{"formula": "uncovered W(110) vs. NH2/NH-terminated amorphous Si3N4 (4.3 and 4.3 per nm² respectively)", "case": "initial uptake of MoCl5 after the inhibitor butyl(dimethylamino)dimethylsilane (100 Pa; a layer with a one-molecule gap in each cell wherever it stays), precursor at 10 Pa", "xc": "transition-state theory on rev-vdW-DF2//r2SCAN+rVV10 (no better than guessing on published processes)", "remark": "this method missed its lab check on sticking probabilities; first steps on ideal surfaces, not a film's selectivity; one patch of a glass that a learned potential made; the limits are for a further step that takes 1 s or no time; the slab has a lower form; this approach missed its lab check on selectivity; uptake on Si3N4 may be too high; uptake on W(110) is rough", "lower limit of log10 r_uptake(W(110)) − log10 r_uptake(Si3N4) at 550 °C": 0.4, "upper bound of log_10(r_W(110)/r_Si3N4), r = uptake rate, at 550 °C": 1.4}